Computed values

When the reaction Rh(C2H4)2(acac)* → Rh(C2H4)2* + acac* on Rh(211) precovered with 7.9 O per nm² (1.78 nm² cell, acac: acetylacetonate) is calculated with rev-vdW-DF2 (remark: this method missed its lab check on clean surfaces' barriers; the barrier may be too high, as the path starts above the reactants' lowest state; the saddle has no imaginary mode on a rigid slab; the layer rearranges into a higher form than its reference, and a lower one may exist; DFT didn't follow the whole path; it binds differently on the clean surface), the E$_{TS}$(covered) − E$_{TS}$(clean), both relative to the gas phase is 2.17 eV. When an additional nickel atom in the amorphous GeSe matrix (defect charge +3, E$_{F}$ at mid-gap, mean over cells (lowest-energy site in each)) is calculated with PBEsol on r2SCAN geometries (remark: not checked against measurements; a learned potential made the glass; charge or spin leaves the guest in some cells), the heat of solution relative to bulk Ni is 0.53 eV and the solution energy with a gas-phase Ni atom as reference is -4.93 eV. We ran HSE06 (partly with r2SCAN force constants) + T-matrix and Boltzmann transport on the nickel interstitial (Ni$_{\mathrm{i}}$) in corundum-type gallium oxide (1 × 10^20 defects per cm^3, each with charge +2 and 2 unpaired electrons, no phonon scattering by free carriers) (remark: the same calculation in r2SCAN missed its lab check on dopants that give free carriers; the defect's scattering is probably a little low; leaves out scattering by the defect's spin or reorientation) and found that its 300 K lattice thermal conductivity k$_{⊥c}$ is 11.6 W/(m·K) and its κ$_{ph}$(300 K) along c is 12.9 W/(m·K). When yttrium incorporated on the aluminum sublattice (Y$_{\mathrm{Al}}$) in Ru$_{2}$Al$_{3}$ (I4/mmm) (energetically preferred site among the inequivalent ones) is calculated with RPBE on r2SCAN geometries (remark: not checked against measurements), the Y impurity formation energy, referenced to bulk Y and bulk Al is 1.38 eV. We ran r2SCAN on HSE06 geometries on cadmium incorporated on the gallium sublattice (Cd$_{\mathrm{Ga}}$) in wurtzite gallium nitride (P6$_{3}$mc) (charge state 0, total spin 1/2, point group approx. Cs) and found that its total cadmium spin population is 0.03 electrons, its total gallium spin population is -0.03 electrons and its total nitrogen spin population is 0.99 electrons. When the band of the Si-N stretch of NH2 bonded to Hf and Si (the higher in wavenumber of 2 such; 3 modes per cell) at the reacting site after the step N-H* + HfBr4 → N-HfBr3* + HBr on β-Si$_{3}$N$_{4}$(0001) with 6.0 NH$_{2}$/nm² and 6.0 NH/nm² (cell covering 1.5 square nanometres) is calculated with r2SCAN+rVV10 (remark: the product may have lower forms), the average length of the stretching bonds is 1.751 Å, the Cartesian force constant of the bonded pair projected onto the bond axis is 17.2 eV/Å² and the proportion of the band due to the named motion is 54 %. We ran r2SCAN+rVV10 on the reaction In* + 3 F* + 3 iPrOH(g) → In vacancy + In(OiPr)3(g) + 3 HF(g) at a top In atom (originally bonded to 3 O and 3 F) on In$_{2}$O$_{3}$(111) (bixbyite, Ia-3, fluorinated surface, 3.4 F/nm²) (simulation cell with a 1.78 nm² cross-section parallel to the surface) (remark: this method missed its lab check on which materials etch) and found that its overall reaction energy, normalised to the number of atoms removed is 7.42 eV. We ran r2SCAN+rVV10//rev-vdW-DF2 on the reaction CHCCC* → CCCC* + H* on Al/Ru-terminated RuAl(110) (remark: the same calculation in rev-vdW-DF2 missed its lab check; the slab's lower magnetic state isn't used) and found that its activation energy from the adsorbed reactant is 0.65 eV. When an O atom (neighbours Zn at 1.96 Å (which has 4 O), Zn at 2.01 Å (4 O), In at 2.12 Å (5 O), Zn at 2.28 Å (4 O)) in indium zinc oxide (amorphous, 1 In per 2 Zn) (pristine structure from quench run 6, 1 eV line broadening, absolute energy scale set by the measured peak of ZnO) is calculated with LAK with a full core hole on r2SCAN geometries (remark: not checked against measurements; a learned potential made the glass), the σ$_{peak}$ (O K-edge absorption, 1st of 2 peaks) is 1.07 Mb and the absolute height of the 2nd of 2 peaks in the oxygen K-edge absorption spectrum is 1.05 Mb. When the reaction Mg-O + NH3 → Mg-NH2 + H-O of one molecule with one Mg-O bond in amorphous MgSiO3 (at one 1.91 Å bond picked for a low transition state, with the attacked Mg bonded to 5 O, and the leaving O to 1 Si and 2 Mg at angles of 88° and 170° to the bond, before the molecule comes) is calculated with r2SCAN+rVV10 (remark: a learned potential made the glass), the net Bader charge of the magnesium atom under attack is 1.72 e and the partial charge (Bader) on the leaving O is -1.64 e. When Ti on Si's site next to interstitial O in 4H-SiC (P63mc) (4H polytype, charge -1, spin 1/2, on the quasi-cubic site of Si, about Cs symmetry, nucleus: Si with 4 C at 1.87 to 1.89 Å, 5.21 Å from the atom with the most spin) is calculated with PBEsol on HSE06 geometries (remark: this charge is never the stable one; sensitive to the k-mesh), the spin density integrated over the atom's Voronoi cell is 0.008 electrons. We ran r2SCAN+rVV10 on the polar Pca2₁ phase of HfO$_{2}$ with 6.25 cat.% Ca and compensating vacancies on 3.12% of O sites ((111)-oriented film at 0% epitaxial strain, biaxial, one Hf$_{30}$Ca$_{2}$O$_{62}$ special quasirandom structure, uniform switching in which polar layers become spacers and vice versa) (remark: not checked against measurements) and found that its polarization reversal barrier is 68.8 meV per formula unit, its E$_{reversed}$ − E$_{initial}$ (dopants fixed in place) is 44.3 meV per formula unit, its P$_{sp}$ (half the switching charge along c) is 46.9 μC/cm2 and its out-of-plane spontaneous polarization is 27.2 μC/cm2. We ran r2SCAN with HSE06 band edges on the manganese interstitial (Mn$_{\mathrm{i}}$) in C40 molybdenum disilicide (remark: an unsure finite-size correction; a lower state may be missing; a charge may not be stable; such peaks were too low in GaN; this method missed its lab check on levels) and found that its vertical emission energy for radiative hole capture by the -2 state is 0.27 eV. We ran ωB97X-D3(BJ) on the saddle point for the gas-phase TaHF$_{4}$ + H$_{2}$ → TaH$_{2}$F$_{3}$ + HF protonolysis reaction (on the S = 0 spin surface) and found that its H···F separation in the nascent bond is 1.05 Å and its Mayer bond order of the incipient H···F bond is 0.60. When GaP (F-43m) at a substitutional Ge doping level of 3.9×10²⁰ cm⁻³ (P-site dopant fraction x = 1.56%) (periodically repeated neutral dopants, lattice constants fixed at the undoped r2SCAN values, no SOC) is calculated with DFT-r2SCAN (remark: not checked against measurements), the spectral weight of the band crossing E$_{F}$ after unfolding is 70 %, the fraction of the band's weight on germanium at the Fermi surface is 9.9 % and the site-projected band weight at the Fermi surface (replaced atom, before doping) is 1.1 %. When gaseous CrBr (name: chromium monobromide) is calculated with binary-encounter-Bethe (BEB) theory on Hartree-Fock orbitals with an ωB97M-V threshold (remark: not checked against measurements), the total ionization cross section at an incident electron energy of 12 eV is 1.21 Å². When the reaction Al(N(CH3)2)(MeCp)* → Al(N(CH3)2)* + (MeCp)* on Al-terminated D023-ZrAl3(110) is calculated with optB88-vdW//rev-vdW-DF2 (remark: the same calculation in rev-vdW-DF2 missed its lab check), the activation energy from the adsorbed reactant is 0.61 eV. We ran DFT-r2SCAN on the rearranged defect that replaces one Au with C in AuAl (P2$_{1}$/m) (cell_angle_beta 92) (remark: another form may be the real one) and found that its displacement of the C atom from the nearest ideal Au lattice site is 1.20 Å. When an oxygen–silicon divacancy (Vac$_{\mathrm{O}}$–Vac$_{\mathrm{Si}}$) in zirconium silicate (I4$_{1}$/amd) (charge -1, spin 1/2, about C1 symmetry, nucleus: Zr with 8 O at 2.07 to 2.28 Å, 2.07 Å from the atom with the most spin) is calculated with PBEsol on HSE06 geometries (remark: this charge is never the stable one; the isotropic part is numerically unsure by about 3 MHz; the isotropic part lacks core polarization), the isotropic ⁹¹Zr HFCC is 1.77 MHz. We ran DFT-r2SCAN on an O atom (bonded to 4 In; 2.56 Å from the defect) at an O vacancy holding one H (charge -1; as H on metal; the missing O was bonded to 4 In; nearest metals In at 2.0 Å, In at 2.0 Å, In at 2.5 Å, In at 2.5 Å and Zn at 3.4 Å) in amorphous In-Ga-Zn-O (In:Ga:Zn = 10:1:1) (remark: not checked against measurements; a learned potential made the glass; it may ionize in a larger cell; metals trap two of the electrons, and in HSE06 such forms are almost never as stable as charge +1; without the cell's charged background, about 0.2 eV higher per unit of positive charge; with the core hole its sign may differ) and found that its O 1s XPS binding energy shift (initial-state approximation) referenced to the mean of all O sites in the defect-free film is 0.26 eV and its initial-state O 1s core-level binding energy shift relative to the same atom in the defect-free structure is 0.09 eV. When Si–O bond cleavage in SiF$_{3}$-OSiH$_{3}$ (a cluster model of SiO$_{2}$) by H$_{2}$O$_{2}$ in aqueous solution with the reagent's O–O bond left intact (3 additional explicit water molecules, 1 M etchant, associative mechanism) is calculated with r2SCAN-D4/SMD//B3LYP-D4 (remark: this method missed its lab check), the free energy of the pre-reaction complex with respect to the isolated reactants at 25 °C is 26.5 kJ mol⁻¹, the ΔG$_{TS1}$ relative to the sum of the isolated reactants (Si–O bond making, T = 25 °C) is 33.5 kJ mol⁻¹, the Gibbs free energy at 25 °C of adduct intermediate Int1 referenced to the infinitely separated reactants is 11.4 kJ mol⁻¹, the TS2 free energy referenced to the free reactants (H-transfer step, T = 25 °C) is 22.3 kJ mol⁻¹, the Gibbs free energy change from the separated reactants to the second intermediate, an adduct, at 25 °C is 9.6 kJ mol⁻¹ and the relative Gibbs energy of TS3 at 25 °C (Si-O bond formation and H transfer, separated reactants = 0) is 46.3 kJ mol⁻¹. We ran r2SCAN ΔSCF on an O atom (neighbours Ga at 1.80 Å (which has 4 O), In at 2.18 Å (6 O), In at 2.19 Å (6 O)) in amorphous In-Ga-Zn-O (In:Ga:Zn = 5:1:3) (pristine structure from quench run 6) (remark: not checked against measurements; a learned potential made the glass) and found that its O 1s core-level binding energy shift relative to the O average in the defect-free film is 0.24 eV. When gaseous Si(vinyl)Cl2 (name: dichloro(vinyl)silicon) is calculated with binary-encounter-Bethe (BEB) theory on Hartree-Fock orbitals with an ωB97M-V threshold (remark: this method missed its lab check), the maximum total electron-impact ionization cross section is 13.7 Å². When isolated zirconium adatom on an unsupported 2H-MoSe$_{2}$ monolayer is calculated with DFT-HSE06 (remark: such values missed their lab check), the double donor level (2+/+) above E$_{v}$ is 0.34 eV, the double donor level (2+/+) below E$_{c}$ is 1.64 eV and the position of the +2/+1 defect transition level relative to E$_{vac}$ is -5.38 eV. When an aluminum–aluminum defect pair (Al$_{\mathrm{Sn}}$–Al$_{\mathrm{Sn}}$) in cassiterite (tin dioxide) (global-minimum configuration found for each charge state) is calculated with DFT-r2SCAN (remark: not checked against measurements), the relaxation volume at charge -1, Fermi level at the top of the valence band is -15.1 Å^3 and the relaxation volume for q = -1, E$_{F}$ at the CBM is -23.7 Å^3. When a carbon–carbon defect pair (C$_{\mathrm{S}}$–C$_{\mathrm{S}}$) in molybdenite (molybdenum disulfide) (P6$_{3}$/mmc) (2H polytype, at the measured lattice, charge 0, D3h symmetry, local vibrational mode: the 4th highest of 5, shared by the defect's C and C) is calculated with DFT-r2SCAN, the mode kinetic energy fraction on one of the two defect C atoms is 0.38, the fraction of the mode's kinetic energy on the other of the two defect C atoms is 0.38, the mode KE fraction on one Mo at 2.02 Å from defect C (max. of 3 values) is 0.05, the 2nd largest fractional contribution to the mode kinetic energy among the 3 Mo neighbours 2.02 Å away from the C of the defect is 0.05, the squared amplitude of the normalised mass-weighted eigenvector on a Mo atom 2.02 Å from the defect C, 3rd largest of 3 such values is 0.05 and the angle between the c axis and the displacement of one of the two C atoms in the defect is 1 deg. When N$_{2}$O on Cl/Ir(111) at an Cl precoverage of 7.8 atoms/nm² (1.03 nm² of surface per periodic cell) is calculated with optB88-vdW//rev-vdW-DF2 (remark: the search may have missed a lower arrangement of the layer; a rough estimate, and no saddle), the energy for the molecule to squeeze through the adlayer, with the gas-phase molecule as zero is 0.09 eV. When Zn on Al's site in NbAl3 (I4/mmm) (the lowest of the inequivalent sites, rich limits set by the pure elements or spontaneous vacancies, ignoring other compounds) is calculated with optB86b-vdW on r2SCAN geometries (remark: not checked against measurements), the heat of solution of bulk zinc at the Nb-rich limit is -0.22 eV and the heat of solution of bulk zinc at the Al-rich limit is 0.34 eV. We ran ωB97M-V/SMD//B3LYP-D4 on the transition state of the second step of aqueous silicon–nitrogen bond cleavage by HF$_{2}$⁻ in the silicon nitride model compound Si(NH$_{2}$)$_{3}$–NH$_{2}$ (1 further explicit water, etchant at 1 mol/L, associative path; at this point: Si-N breaks) and found that its Wiberg index of the scissile Si–N bond to the leaving group is 0.13, its net atomic charge of the silicon centre from intrinsic atomic orbitals is 1.82 e and its leaving N atom charge (IAO) is -0.85 e. We ran DFT-HSE06 on Al on Hf's site next to Al on Hf's site in monoclinic HfO2 (P21/c) (charge -1, spin 1/2, about C1 symmetry, nucleus: O with 1 Al at 1.92 Å and 1 Hf at 2.18 Å, with the most spin) (remark: this charge is never the stable one) and found that its ¹⁷O principal hyperfine coupling constant (smallest in magnitude) is 54.6 MHz, its oxygen-17 hyperfine interaction tensor eigenvalue with the middle absolute value is 55.7 MHz, its ¹⁷O principal hyperfine coupling constant (largest in magnitude) is -290 MHz and its core contribution to the ¹⁷O Fermi contact term is 98.4 MHz. When the polar Pca2₁ phase of HfO$_{2}$ with 12.5 cat.% La and compensating vacancies on 3.12% of O sites (lattice-matched to the polar phase's (001) plane under -2% biaxial strain, own minimum-energy orientation, cation disorder from a single Hf$_{28}$La$_{4}$O$_{62}$ SQS) is calculated with HSE06 on r2SCAN+rVV10 geometries (remark: not checked against measurements; the polar phase is strongly distorted), the E$_{HOMO}$ − E$_{HOMO}$(polar Pca2_1 film), anion-aligned is -0.12 eV and the ΔE$_{C}$ relative to the polar Pca21 film (aligned at the anions) is -0.15 eV. We ran rev-vdW-DF2 on an ordered monolayer of the sulfonic acid C8H18O3S (R-SO3H → RSO3* + ½ H2, R = octyl) on clean TiN(100) surface (molecules packed at 3.2 per nm², 2 to a cell) and found that its N$_{gauche}$ in the tails is 0 per cell, its mean number of adsorbate–substrate bonds is 2 per molecule and its avg. bond length, adsorbate O to substrate Ti is 2.11 Å.